Simulation summary

Ga dangling bond (backed by three N) with added NH2 near the interface of HfO2 on GaN(0001), 0.7 Å into the GaN from interface 1, the Ga face, (0001), of GaN against HfO2 by HSE06 (remark: one site in one model; the site was built around H, so may be tight; a lower structure may be missing; the passivant also bonds to other atoms; its depth differs with its charge; not checked against measurements) → passivation reaction energy (negative = exothermic) with N2 and H2 molecules as reservoirs, E_F at mid-gap of GaN -1.43 eV, energy of passivation by NH3 with release of 1/2 H2 (exothermic if negative), Fermi level at mid-gap of GaN -0.31 eV
c-silicon, substitutional As dopant adjacent to a Ni interstitial, net spin 0 μB at charge +1 and 1 μB at charge 0 by r2SCAN (remark: the pair isn't bound at some charges; depends on the cell's size; such values missed their lab check) → E_rel (q = +1, from the q = 0 geometry) 0.01 eV, Huang-Rhys parameter for charge state +1, from the relaxed geometry of charge state 0 0.67, accepting-mode phonon energy ħΩ for charge state +1, along the +1/0 configuration coordinate 18 meV, E_rel (q = 0, from the q = +1 geometry) 0.01 eV, Huang-Rhys parameter for charge state 0, from the relaxed geometry of charge state +1 0.65, accepting-mode phonon energy ħΩ for charge state 0, along the +1/0 configuration coordinate 17 meV
amorphous Ga-Zn oxide (Ga:Zn = 1:2), Zn atom (bonded to 4 O; 3.47 Å from the defect) at an O vacancy holding one H (charge -1; as H on metal; the missing O was bonded to 1 Ga and 2 Zn; nearest metals Zn at 1.4 Å, Ga at 1.6 Å, Zn at 2.3 Å, Zn at 3.2 Å and Zn at 3.3 Å) by r2SCAN (remark: such values missed their lab check; a learned potential made the glass; metals trap two of the electrons, and in HSE06 such forms are almost never as stable as charge +1) → ⁶⁷Zn C_Q -18.4 MHz, asymmetry parameter of the nuclear quadrupole interaction 0.84
CuAl2 (I4/mcm), free-standing 1.12 nm thick (101) film, 18 atomic layers, both faces Al-terminated and cut 0.34 Å above the next Cu layer, with 4.3 O atoms/nm² adsorbed in an ordered layer on the top face, 300 K, current along [1-1-1], by projection on atomic spheres by r2SCAN → ballistic conductance projected onto layer 6 from the top (Al), normalised to the total 3.7 %, ballistic conductance projected onto layer 7 from the top (Al), normalised to the total 3.6 %, ballistic conductance projected onto layer 8 from the top (Cu), normalised to the total 9.2 %, ballistic conductance projected onto layer 9 from the top (Al), normalised to the total 4.3 %, ballistic conductance projected onto layer 10 from the top (Al), normalised to the total 4.1 %, ballistic conductance projected onto layer 11 from the top (Cu), normalised to the total 9.7 %
m-hafnium oxide, Ca dopant on a Hf site adjacent to a Ti dopant on a Hf site, charge -1, spin 1/2, about C1 symmetry, nucleus: Ca with 7 O at 2.19 to 2.53 Å, part of the defect, 4.51 Å from the atom with the most spin by r2SCAN on HSE06 geometries (remark: this charge is never the stable one) → C_Q(⁴³Ca) -5.00 MHz, net unpaired spin inside the atomic Voronoi polyhedron 0.007 electrons
monoclinic IGZO (InGaZnO4) (P2/m, No. 10), W dopant on an In site adjacent to interstitial O, with its cations ordered, on the In site with 6 O neighbours at a mean 2.19 Å, net spin 0 μB at charge +1 and 1 μB at charge 0, in a metastable form at charge +1 by HSE06 (remark: such energies were too low in their lab check) → vertical optical ionization energy, electron to the conduction band, initial charge state 0 1.26 eV, vertical emission energy for radiative capture of a hole by the defect in charge state 0 1.76 eV
vacuum-separated ZrO2 (100) slab containing 6 cation planes and constructed from the antipolar orthorhombic structure (space group Pbca), indexed on a 10.1 × 5.3 × 5.1 Å cell, at -3% biaxial strain, bare by one-shot HSE06 on r2SCAN+rVV10 orbitals and geometries (remark: not checked against measurements; it may have no barrier to the lower form; only metastable; the k-mesh can miss a band edge) → ionisation potential referenced to the higher of the two faces' vacuum levels 8.43 eV, IP (surface with the lower vacuum level) 8.40 eV, electron affinity of the surface with the higher vacuum level 3.34 eV, electron affinity χ at the face with the lower vacuum level 3.30 eV
β-Si3N4(0001) with surface densities of 6.0 nm⁻² for NH2 and 6.0 nm⁻² for NH, band of the Hf-N stretch of NH2 bonded to Hf (mixed with the rock of NH2 bonded to Hf and Si; one mode per cell) at the reacting site after the step N-HfCl3* + NH3 → N-HfCl2(NH2)* + HCl (earlier: HfCl4 binds at N-H and loses Cl as HCl), 1.5 nm² cell by r2SCAN+rVV10 (remark: not checked against measurements; the product may have lower forms; less sure, as it couples to atoms that were held) → surface-normal component of the infrared intensity per cell 0.9 km/mol
Ge–Si bond oxidation by aqueous H2O2/NH3 in the GeH(SiH3)(OH)-SiH3 cluster model of SiGe, 3 further explicit waters, etchant at 1 mol/L, its parts already together, multistep oxidation by B3LYP-D4/C-PCM (remark: this method missed its lab check; ωB97M-V's barriers for Ge and SiGe are far above those from measured etch rates) → Gibbs free energy increase at 25 °C between the two points that define the ωB97M-V barrier 50.1 kJ/mol
rutile GeO2 (P42/mnm), Cr on Ge's site, charge +1, spin 1/2, about D2h symmetry, nucleus: Ge with 6 O at 1.86 to 1.90 Å, 2.89 Å from the atom with the most spin, mean of 2 alike by HSE06 (remark: the isotropic part lacks core polarization) → ⁷³Ge A-tensor principal component with the smallest absolute value -21.8 MHz, principal HFCC A(⁷³Ge), intermediate in magnitude -21.9 MHz, principal component of A(⁷³Ge) with the largest absolute value -24.2 MHz
the product complex of the gas-phase ligand exchange InHF2 + BH3 → InH2F + BH2F, singlet by ωB97M-V//ωB97X-D3(BJ) (remark: not checked against measurements) → relative enthalpy at 298 K (vs. separated reactants) -205.7 kJ/mol
Y- and Cl-doped o-ZrO2 (Pca2₁), Y on 6.25% of cation sites and Cl on 3.12% of anion sites, stress-free, one quasi-random Zr30Y2O62Cl2 cell, single domain, axis 1 the long one and 3 along the polarization as counted from fluorite by HSE06 (remark: not checked against measurements) → C44 81 GPa, C55 74 GPa, C66 109 GPa